Computed values

crystal & symmetry & system & theory & remark & result \\
\hline
AlAs & F-43m & recoiling Al atom, bonded to 4 As, 144-atom cell at 0 K, kicked along [0.34 0.92 -1], 49° from pointing at a bonded neighbour, on a line that passes 1.0 Å from the Al atom 3.9 Å ahead, one trajectory after a recoil of 9.95 eV & HSE06 on r2SCAN geometries & not checked against measurements & potential energy over the perfect crystal's (at the trajectory's highest frame) 8.59 eV \\
gaseous SiH3(nPr) & - & name: propylsilane & G0W0@ωB97X-D3(BJ)//ωB97X-D3(BJ) & - & binding energy of occupied level 1 (counted from the highest, with levels of like energy grouped) 11.0 eV; binding energy of occupied level 2 (counted from the highest, with levels of like energy grouped) 12.1 eV; binding energy of occupied level 3 (counted from the highest, with levels of like energy grouped) 12.4 eV; binding energy of occupied level 4 (counted from the highest, with levels of like energy grouped) 12.7 eV; binding energy of occupied level 5 (counted from the highest, with levels of like energy grouped) 13.9 eV; binding energy of occupied level 6 (counted from the highest, with levels of like energy grouped) 14.0 eV \\
an extra Sn atom in hydrogenated amorphous silicon carbide (SiC:H) with 42% H & - & charge 0, mean over cells' lowest sites & DFT (r2SCAN) & the glass is a bond-switching model & net spin moment 0.0 μB \\
HfO$_{2}$(100) thin-film capacitor (tetragonal P42/nmc phase, Ir(110) electrodes, short-circuited) & - & film of 8 cation layers held to the polar phase's cell, pseudocubic indexing, 4-fold axis in-plane and aligned with the polar phase's long axis, face-centred cubic Ir in-plane strained to the film, abrupt, single domain & RPBE on r2SCAN+rVV10 geometries & not checked against measurements & energy relative to the same capacitor with a polar film 44 meV per formula unit; part of the energy relative to the polar capacitor that comes from the two interfaces and the field -0.39 J/m² \\
clean (111) facet of bixbyite-structured In$_{2}$O$_{3}$ & - & Si atom (bonded to 2 N and 2 C) of intact adsorbed SiMe2(NMe2)2, surface coverage 0.56 nm⁻² & HSE06 ΔSCF on r2SCAN+rVV10 geometries & not checked against measurements & core-level Si 2p3/2 binding-energy shift (relative to Si bonded to 2 N and 2 C in gaseous SiMe2(NMe2)2) 1.15 eV \\
clean MgO(100) & - & Si atom (in Cl3Si; bonded to 3 Cl, and to O of the surface) of the adsorbed product of the step Si2Cl6 → SiCl3* + SiCl3* (SiCl3 = trichlorosilyl), surface coverage 0.71 nm⁻² & r2SCAN ΔSCF on r2SCAN+rVV10 geometries & not checked against measurements; the product may have lower forms & core-level Si 2p3/2 binding-energy shift (relative to Si bonded to 3 Cl and Si in gaseous Si2Cl6) -0.94 eV; initial-state part of the Si 2p3/2 shift (relative to Si bonded to 3 Cl and Si in gaseous Si2Cl6) -0.32 eV; final-state (screening) part of the Si 2p3/2 shift (relative to Si bonded to 3 Cl and Si in gaseous Si2Cl6) -0.62 eV \\
amorphous In-Zn oxide (In:Zn = 1:5) & - & O atom (bonded to 1 In and 3 Zn; 3.33 Å from the defect) at an O vacancy holding two H (charge 0; as two H on metals; the missing O was bonded to 4 Zn; nearest metals Zn at 1.9 Å, Zn at 1.9 Å, Zn at 2.3 Å, Zn at 2.4 Å and Zn at 3.1 Å) & DFT (r2SCAN) & not checked against measurements; a learned potential made the glass; with the core hole its sign may differ & initial-state O 1s binding-energy shift (relative to its element's mean in the defect-free film) -0.09 eV; initial-state O 1s binding-energy shift (relative to the same atom without the defect) 0.22 eV \\
MoSi$_{2}$ & I4/mmm & (001) cleavage through a layer of substitutional Sn on Si sites, C11b-type structure, Sn coverage 2.44 nm⁻² (1 per 4 in-plane primitive cells), neutral supercell, cut across a 1.33 Å interplanar gap, both faces Si-terminated & r2SCAN+rVV10 on r2SCAN geometries & not checked against measurements & change in the relaxed work of separation per Sn atom (its segregation energy from the crystal to the new surface, negative if it embrittles) -2.55 eV; relative change in the relaxed work of separation (from the pure crystal's) -18.2 %; relaxed work of separation (both faces together) 4.48 J/m² \\
isolated slab with 6 metal-atom layers built from bulk ferroelectric Pca21 HfO$_{2}$ in the (010) orientation & - & polar axis c, 2×1 cell, bare, doped with 2 Gd for Hf and 1 O vacancy per 53 Å² cell, dopants in the outermost cation layer at the face with the higher vacuum level before doping & LDA on r2SCAN+rVV10 geometries & the same calculation in r2SCAN+rVV10 missed its lab check; includes the doped film's leaving its phase with the dopants in the middle & segregation energy from the film's middle (negative if favorable) 0.164 eV per Gd \\
HfZrO$_{4}$ & Pc & Au substituting for Hf (Au$_{Hf}$), polar orthorhombic phase, Hf and Zr in alternate (001) planes, charge 0, spin 1/2, about C1 symmetry, nucleus: O with 2 Zr at 2.07 to 2.16 Å and 1 Hf at 2.12 Å, 4.45 Å from the atom with the most spin & PBEsol on HSE06 geometries & - & isotropic ¹⁷O hyperfine coupling a -16.5 MHz; axial ¹⁷O hyperfine coupling b (A∥ = a + 2b) -10.1 MHz; quadrupole coupling eQVzz/h of ¹⁷O -1.64 MHz; net spin on the atom (in its Voronoi cell) 0.067 electrons \\
CoAl & Pm-3m & in biaxial tension in (100), equal strains in the plane, free along its normal & RPBE & past the first instability in r2SCAN & mean in-plane true stress (at 6% biaxial strain) 15.4 GPa; mean in-plane true stress (at 8% biaxial strain) 19.1 GPa; mean in-plane true stress (at 10% biaxial strain) 22.2 GPa; mean in-plane true stress (at 12% biaxial strain) 24.7 GPa; mean in-plane true stress (at 14% biaxial strain) 26.4 GPa; mean in-plane true stress (at 16% biaxial strain) 27.5 GPa \\
reaction HfCp2* → Hf(cyclo[CCHCHCHCH])(Cp)* + H* on Hf/N-terminated HfN(100) & - & - & r2SCAN+rVV10//rev-vdW-DF2 & this method puts whole depositions too far uphill & reaction energy (each species adsorbed separately) -0.85 eV \\
interstitial oxygen near the interfaces of a ZrO$_{2}$/SiO$_{2}$ bilayer dielectric on Si(001) & - & SiO$_{2}$/Si(001) interface 1 (upper Si face), 0.9 Å into the a-SiO$_{2}$, bound to 2 Si in the +1 charge state and 2 Si in the -2 state & hybrid DFT (HSE06) & one site in one model; a metastable level; its rebonding leaves an atom further out short of a bond; the defect moves or rebonds away from this site; not converged with the cell's size; this method missed its lab check & transition level above valence band of Si (+1/0) 0.05 eV; transition level below conduction band of Si (+1/0) 1.07 eV; transition level above valence band of amorphous SiO2 (+1/0) 3.95 eV; transition level below conduction band of amorphous SiO2 (+1/0) 3.52 eV; transition level above valence band of amorphous ZrO2 (+1/0) 3.14 eV; transition level below conduction band of amorphous ZrO2 (+1/0) 1.92 eV \\
amorphous Ga$_{2}$O$_{3}$ & - & O atom (bonded to 3 Ga; 3.20 Å from the defect) at an O vacancy holding one H (charge -1; as H on metal; the missing O was bonded to 3 Ga; nearest metals Ga at 1.7 Å, Ga at 1.9 Å, Ga at 2.1 Å, Ga at 3.1 Å and Ga at 3.3 Å) & DFT (r2SCAN) & such values missed their lab check; a learned potential made the glass; metals trap two of the electrons; includes a lasting rearrangement of the glass & quadrupole coupling C_Q of ¹⁷O 5.16 MHz; field-gradient asymmetry η 0.80 \\
beta-Si$_{3}$N$_{4}$ & P6$_{3}$/m & defect pair of a Si antisite on the N site and Al substituting for Si (Si$_{N}$–Al$_{Si}$), N site surrounded by 3 Si atoms averaging 1.73 Å away, m$_{tot}$(q = +3) = 1 μB, m$_{tot}$(q = +2) = 0 μB, q = +3 not in its ground-state configuration & HISS & it has rearranged away from the named sites; one charge is never the lowest (negative U); this method missed its lab check & transition level above valence band (+3/+2) 0.39 eV; transition level below conduction band (+3/+2) 6.23 eV \\
Si(100)-(2×1), with one H on each dimer atom & - & etch step (*Si)2SiI2 + HI(g) → (*Si)SiI3 + *SiH (HI breaking the Si-Si back bond; once the site has reacted with 1 HI), 1.18 nm² cell & r2SCAN+rVV10 & its k-points omit Γ, so the gap may be too wide & highest occupied level of the slab (before the step, relative to vacuum) -5.34 eV; lowest unoccupied level of the slab (before the step, relative to vacuum) -3.60 eV \\